Computed values

[GGA-PBE] MnKP(100) slab (space group P4/nmm), t_film = 9.5 Å (remark: not the ground state): density of states within about 0.2 eV of the Fermi level = 0.602 states/eV per atom, spin polarisation near the Fermi level = -20.45 %, largest spin moment on one atom = 2.797 μB
[DFT-LDA] Ga3AsSb2 (space group Imm2), (010) surface, 12.9 Å film: calculated smallest direct gap = 0.446 eV